DFT results

Task: estimate the rev-vdW-DF2 result for the (001) B1 AgF surface (thickness t = 9.8 Å) (remark: doubtful: the gap is so narrow that the bands may be crossed or inverted).
Answer: computed band gap 0.1 eV
When bulk AgF (Fm-3m) is measured, the band gap is 2.8 eV.

Task: estimate the GGA-PBEsol result for Co3Tl2O8 [C2/m].
Answer: computed band gap 0.0 eV

Task: estimate the HISS result for GeS [Cmcm].
Answer: computed band gap 0.8 eV
In experiments on GeS (Pnma), the band gap is 1.8 eV (300 K).

Task: estimate the AM05 result for Ca3Y3P3TeS2 [Cm].
Answer: computed band gap 0.5 eV

Task: estimate the GGA-PBEsol result for the (100) LaPdGa2Si surface [Imm2] (thickness t = 12.5 Å).
Answer: computed band gap 0.0 eV

Q: What does r2SCAN+rVV10 give for In3Al2GaP6 [Cm]?
A: The computed band gap is 1.7 eV.

Q: What does MS2 give for Ga2Si2O7 [C2/m]?
A: The computed band gap is 4.1 eV.

Q: What does r2SCAN+D3(BJ) give for a sheet of In2SeS [P63mc] (2 layers)?
A: The computed band gap is 1.7 eV.

Q: What does GGA-PBEsol give for a (311)-oriented surface of purple plague (AuAl2) (thickness t = 9.1 Å)?
A: The computed band gap is 0.0 eV.
Measurements on bulk AuAl2 (Fm-3m) find a band gap of 0 eV (a metal, no gap).

Q: What does GGA-PBEsol give for Hf4PtCu [P2/m]?
A: The computed band gap is 0.0 eV.

Task: estimate the HSE result for the (100) Ca2ZrO4 surface [Pbam] (thickness t = 5.7 Å).
Answer: computed band gap 3.1 eV

Q: What does HSEsol+SOC give for a (010) film of Hf2ZrIn3 (about 13 Å thick ({110} on the underlying tetragonal axes), with Ga for the outermost In)?
A: The computed band gap is 0.0 eV.

Q: What does HSEsol give for La4Ag2O [I4/mmm]?
A: The computed band gap is 0.0 eV.

Task: estimate the HISS result for the (10-10) Sc3RhAl3Sn2 surface [P-62m] (thickness t = 6.0 Å).
Answer: computed band gap 0.0 eV

Q: What does HSE give for the (010) MgGa2GeO6 surface [C2/c] (thickness t = 10.4 Å)?
A: The computed band gap is 3.7 eV.

Task: estimate the HISS result for SnGe2Te3 [P3m1].
Answer: computed band gap 0.7 eV